Formula, Space group, System, Method, Remark, "Transverse orbital magnetoresistance Δρ/ρ (averaged over three axes, with field times mean free path at 100 T nm) [%]", "Transverse orbital magnetoresistance Δρ/ρ (averaged over three axes, with field times mean free path at 1000 T nm) [%]", "Longitudinal orbital magnetoresistance Δρ/ρ (averaged over three axes, with field times mean free path at 100 T nm) [%]", "Longitudinal orbital magnetoresistance Δρ/ρ (averaged over three axes, with field times mean free path at 1000 T nm) [%]"
Ge₅Ti₆, Ibam, "r²SCAN geometry, c < a < b setting", r2SCAN + Boltzmann transport with a constant mean free path, not checked against measurements, 4.8, 96, 2.1, 32
α-MgPd₃, -, r2SCAN-relaxed structure, HSE06 + Boltzmann transport with a constant mean free path, not checked against measurements, 2.5, 53, 0.92, 15
Cl₂Ge₃La₃, C2/m, r2SCAN-optimized geometry with lattice parameters b < c < a, PBEsol + Boltzmann transport with a constant mean free path, "not checked against measurements; without dispersion, so weakly bound layers or chains may lie too far apart", 2.7, 57, 1.4, 20
CsCu₄S₃, P4/mmm, r2SCAN-relaxed structure, r2SCAN + Boltzmann transport with a constant mean free path, not checked against measurements, 1.4, 45, 0.42, 7.1
YAg, Pm-3m, r2SCAN structure, HSE06 + Boltzmann transport with a constant mean free path, not checked against measurements, 0.64, 20, 0.22, 4.2
Y3Ir, Pnma, "r2SCAN structure, axes c < a < b", r2SCAN + SOC + Boltzmann transport with a constant mean free path, not checked against measurements, 4.9, 120, 1.6, 22
AlLu₃Ni₈, P6₃/mmc, r2SCAN-relaxed structure, r2SCAN + Boltzmann transport with a constant mean free path, not checked against measurements, 4.9, 88, 2.5, 29
NiTaTe₂, Pmna, "r2SCAN-optimized geometry, lattice parameters a > b > c", PBEsol + Boltzmann transport with a constant mean free path, "not checked against measurements; without dispersion, so weakly bound layers or chains may lie too far apart", 2.9, 63, 0.83, 13
CaPtSi, Pnma, "r²SCAN geometry, b < a < c setting", r2SCAN + Boltzmann transport with a constant mean free path, not checked against measurements, 1.7, 38, 0.78, 18
LuNiAl, P-62m, r2SCAN structure, HSE06 + Boltzmann transport with a constant mean free path, not checked against measurements, 2.3, 52, 1.2, 23
Ge₅Y₃, Fdd2, "at the r2SCAN equilibrium geometry, lattice constants ordered a < c < b", r2SCAN + SOC + Boltzmann transport with a constant mean free path, not checked against measurements, 3.5, 75, 1.2, 16
Mg3In, R-3m, r2SCAN structure, r2SCAN + SOC + Boltzmann transport with a constant mean free path, not checked against measurements, 6.7, 110, 3.8, 46
Cu₄Ti, Pnma, "r²SCAN geometry, b < a < c setting", PBEsol + Boltzmann transport with a constant mean free path, not checked against measurements, 2.0, 47, 1.1, 19
YMg4Cu, Cmmm, "r2SCAN structure, axes c < a < b", PBEsol + Boltzmann transport with a constant mean free path, not checked against measurements, 8.7, 120, 4.3, 38
LaNi₄Si, Cmmm, "r²SCAN geometry, c < a < b setting", r2SCAN + Boltzmann transport with a constant mean free path, not checked against measurements, 1.6, 42, 1.0, 25
Pt2CuIn, P4/mmm, r2SCAN structure, LAK + Boltzmann transport with a constant mean free path, not checked against measurements, 2.1, 56, 0.92, 20
AsLaPd, P6₃/mmc, r2SCAN-relaxed structure, PBEsol + Boltzmann transport with a constant mean free path, not checked against measurements, 2.0, 110, 0.067, 1.4
Sc3RhC4, C2/m, "r2SCAN structure, axes c < a < b", LAK + Boltzmann transport with a constant mean free path, not checked against measurements, 3.6, 70, 1.3, 18
GeILa, P3̄m1, r2SCAN-relaxed structure, r2SCAN + SOC + Boltzmann transport with a constant mean free path, "not checked against measurements; without dispersion, so weakly bound layers or chains may lie too far apart", 1.9, 81, 1.0, 7.6
4H-Ag, P63/mmc, r2SCAN structure, r2SCAN + Boltzmann transport with a constant mean free path, not checked against measurements, 0.50, 8.9, 0.050, 1.2
B₂OsTa₂, P4/mnc, r2SCAN-relaxed structure, LAK + Boltzmann transport with a constant mean free path, not checked against measurements, 4.2, 86, 2.3, 35
AlLuSi, Cmcm, "at the r2SCAN equilibrium geometry, lattice constants ordered a < c < b", LAK + Boltzmann transport with a constant mean free path, not checked against measurements, 1.1, 38, 0.43, 15
MgNiGe, Pnma, "r2SCAN structure, axes b < a < c", PBEsol + Boltzmann transport with a constant mean free path, not checked against measurements, 1.8, 41, 1.0, 17
YAu2Si2, I4/mmm, r2SCAN structure, PBEsol + Boltzmann transport with a constant mean free path, not checked against measurements, 0.69, 24, 0.57, 21
InPt₂Zr, Fm3̄m, r2SCAN-relaxed structure, r2SCAN + SOC + Boltzmann transport with a constant mean free path, not checked against measurements; the lattice has imaginary phonons at 295 K in one or more functionals, 1.3, 45, 0.72, 17
Hf2Ge, I4/mcm, r2SCAN structure, LAK + Boltzmann transport with a constant mean free path, not checked against measurements, 3.0, 65, 1.2, 18
BaAlGe, P-6m2, r2SCAN structure, HSE06 + Boltzmann transport with a constant mean free path, not checked against measurements; the lattice has imaginary phonons at 295 K in one or more functionals, 0.49, 27, 0.23, 11
IrLaSi, P2₁3, r2SCAN-relaxed structure, HSE06 + Boltzmann transport with a constant mean free path, not checked against measurements, 0.77, 37, 0.35, 8.5
shandite-type Pb₂Pd₃Se₂, -, r2SCAN-relaxed structure, HSE06 + Boltzmann transport with a constant mean free path, not checked against measurements, 3.0, 100, 1.1, 18
KHg2-type Al₂Sr, -, "at the r2SCAN equilibrium geometry, lattice constants ordered a < c < b", HSE06 + Boltzmann transport with a constant mean free path, not checked against measurements, 2.3, 100, 0.48, 9.8
Au3Zn, Cmce, "r2SCAN structure, axes c < b < a", HSE06 + Boltzmann transport with a constant mean free path, not checked against measurements, 5.8, 110, 2.7, 40
MgPPd₅, P4/mmm, r2SCAN-relaxed structure, LAK + Boltzmann transport with a constant mean free path, not checked against measurements, 1.4, 35, 0.49, 9.7